Simulation summary

Q: What does mBJ give for ZrI₄ in P4̄3m, no. 215 (remark: doubtful)?
A: The harmonic average of the effective mass of holes over crystal directions is 1.526 m0.

Q: What does GGA-PBE give for ferroelectric LiTaO₃ (+0.75% uniaxial strain along [11-20]) (remark: doubtful)?
A: The harmonic average of the effective mass of holes over crystal directions is 2.178 m0.

Task: estimate the PBE+D3(BJ) result for InAl₂BN₄ in Cm, no. 8 (remark: doubtful).
Answer: harmonic average of the effective mass of holes over crystal directions 0.845 m0

Q: What does r²SCAN give for SnTeO₄ in Cmmm, no. 65?
A: The harmonic average of the effective mass of holes over crystal directions is 0.632 m0.

Task: estimate the rev-vdW-DF2 result for 3R-MoSe₂ (+1.5% biaxial strain in the (0001) plane, other dimensions held).
Answer: harmonic average of the effective mass of holes over crystal directions 0.888 m0, E_strain 6.064 meV/atom and mean biaxial stress (tension positive) 2.987 GPa
As measured, MoSe2 (phase not stated) has a hole mass of 0.75 m_e (monolayer, spin-resolved, heavier of two spin-split valence bands).

Task: estimate the GGA-PBEsol result for ordered Hf₀.₇₅Ti₀.₂₅O₂ in Cmmm, no. 65 (remark: doubtful).
Answer: harmonic average of the effective mass of holes over crystal directions 0.659 m0

Task: estimate the GGA-PBE result for CsInMoWO₈ in P3m1, no. 156 (remark: doubtful).
Answer: harmonic average of the effective mass of holes over crystal directions 3.555 m0

Task: estimate the GGA-PBEsol result for ordered Ga₀.₆Al₀.₄N in R3m, no. 160.
Answer: harmonic average of the effective mass of holes over crystal directions 0.545 m0

Task: estimate the GLLB-SC result for a nanosheet of GeO (remark: doubtful).
Answer: harmonic average of the effective mass of holes over crystal directions 1.743 m0

Q: What does vdW-DF2 give for ordered W₀.₅Mo₀.₅S₁.₇₅Se₀.₂₅ in Pm, no. 6 (-0.8% biaxial strain in the (001) plane)?
A: The harmonic average of the effective mass of holes over crystal directions is 0.815 m0.

Q: What does GGA-PBE give for ordered Mg₀.₂₅Zn₀.₇₅Se in Cm, no. 8?
A: The harmonic average of the effective mass of holes over crystal directions is 0.322 m0.

Q: What does optB86b-vdW give for ordered Sn₀.₂₅Ge₀.₇₅Te₀.₂₅Se₀.₇₅ in Pm, no. 6 (+0.8% biaxial strain in the (001) plane)?
A: The harmonic average of the effective mass of holes over crystal directions is 0.408 m0.

Q: What does GGA-PBEsol give for Cu₂ZnHfSe₄ in I4̄, no. 82 (+2% uniaxial strain along [001])?
A: The harmonic average of the effective mass of holes over crystal directions is 0.672 m0, the E_strain is 0.995 meV/atom and the uniaxial stress σ (positive in tension) is 0.738 GPa.

Q: What does GGA-PBEsol give for ordered KO₃Br₀.₅Cl₀.₅ in R3m, no. 160 (+2.4% uniaxial strain along [1-100])?
A: The harmonic average of the effective mass of holes over crystal directions is 2.217 m0, the E_strain is 0.891 meV/atom and the uniaxial stress σ (positive in tension) is 0.674 GPa.

Q: What does GGA-PBE give for Al₅NP₄ in Imm2, no. 44 (+1.6% uniaxial strain along [010], other dimensions held)?
A: The harmonic average of the effective mass of holes over crystal directions is 0.446 m0, the E_strain is 2.673 meV/atom and the uniaxial stress σ (positive in tension) is 2.929 GPa.

Task: estimate the r²SCAN result for ordered Hg₀.₂Zn₀.₈Se₀.₈Te₀.₂ in Imm2, no. 44 (+2.4% biaxial strain in the (001) plane).
Answer: harmonic average of the effective mass of holes over crystal directions 0.212 m0